{"formula": "Mn8Co10NiPd", "sg": "I4/mmm", "case": "(001) plane strained biaxially by -1.2%", "xc": "r2SCAN", "net magnetic moment μ [μB/atom]": 1.87}
{"formula": "CaSc2FeO6", "sg": "R-3", "xc": "PBEsol", "net magnetic moment μ [μB/atom]": 0.20}
{"formula": "Cr5Ir", "sg": "P4/mmm", "case": "under biaxial strain of +3% in the (001) plane, other dimensions fixed", "xc": "AM05", "remark": "doubtful: the smearing may have much effect on the result", "net magnetic moment μ [μB/atom]": 0.28}
{"formula": "MnCu5", "sg": "Cmmm", "case": "lattice parameters set to MnNi5 values", "xc": "PBEsol", "net magnetic moment μ [μB/atom]": 0.61}
{"formula": "RbCuFeTe2", "sg": "I-4m2", "xc": "r2SCAN", "remark": "not the ground state", "net magnetic moment μ [μB/atom]": 0.80}
{"formula": "MgFePd6", "sg": "P4/mmm", "xc": "PBEsol", "net magnetic moment μ [μB/atom]": 0.51}
{"formula": "MnFe2PdNi2", "sg": "P4mm", "xc": "r²SCAN-L", "net magnetic moment μ [μB/atom]": 1.86}
{"formula": "HfFe2Al", "sg": "Fm-3m", "case": "-2% uniaxial strain along [110]", "xc": "PBEsol", "net magnetic moment μ [μB/atom]": 0.22}
{"formula": "SrRuTeO6", "sg": "P312", "xc": "mTASK", "net magnetic moment μ [μB/atom]": 0.22}
{"formula": "DyCuPb", "sg": "P6_3mc", "xc": "PBEsol", "net magnetic moment μ [μB/atom]": 1.60}
{"formula": "ZrMnGe", "sg": "I4/mmm", "xc": "SCAN", "net magnetic moment μ [μB/atom]": 0.81}
{"formula": "PbCrF6", "sg": "Fm-3m", "xc": "LDA", "net magnetic moment μ [μB/atom]": 0.25}
{"formula": "Mg5CoNi2O8", "sg": "P4/mmm", "xc": "r2SCAN", "remark": "not the ground state", "net magnetic moment μ [μB/atom]": 0.44}
{"formula": "LiFeF6", "sg": "R-3", "xc": "vdW-DF-cx", "net magnetic moment μ [μB/atom]": 0.38}
{"formula": "MnZnS2", "sg": "P3m1", "case": "spins ferromagnetic", "xc": "HSE06", "net magnetic moment μ [μB/atom]": 1.25}
{"formula": "FePt3Pd12", "sg": "P4/mmm", "case": "at 10 gigapascals", "xc": "PBEsol", "net magnetic moment μ [μB/atom]": 0.33}
{"formula": "hexagonal iron germanide", "sg": "P6/mmm", "case": "under uniaxial strain of +2.4% in the [11-20] direction", "xc": "PBEsol", "net magnetic moment μ [μB/atom]": 0.64, "experimental value": "unstrained FeGe (B20, P213): saturation moment per atom = 0.5 μB (bulk, field-saturated helimagnet)"}
{"formula": "RbNiF6", "sg": "R-3m", "case": "lattice parameters set to RbPdF6 values", "xc": "optPBE-vdW", "net magnetic moment μ [μB/atom]": 0.12}
{"formula": "PbMoF6", "sg": "I4/m", "xc": "PBEsol+SOC", "net magnetic moment μ [μB/atom]": 0.25}
{"formula": "WFeRu6", "sg": "P4/mmm", "case": "sheared by +1.12% between the [001] and [110] axes", "xc": "r2SCAN", "remark": "not the ground state", "net magnetic moment μ [μB/atom]": 0.00}
{"formula": "Y2CoCrO6", "sg": "R-3", "xc": "HSE06", "net magnetic moment μ [μB/atom]": 0.30}
{"formula": "LiFeSn2O6", "sg": "R3", "case": "spins parallel", "xc": "PBEsol", "net magnetic moment μ [μB/atom]": 0.50}
{"formula": "URhIn", "sg": "P-62m", "case": "(0001) plane strained biaxially by +1.5%", "xc": "r2SCAN", "net magnetic moment μ [μB/atom]": 0.79}
{"formula": "Fe2Ni5Pd5", "sg": "Pmm2", "case": "Pmm2 atomic arrangement with 67% mixed pairs", "xc": "PBEsol", "net magnetic moment μ [μB/atom]": 0.93}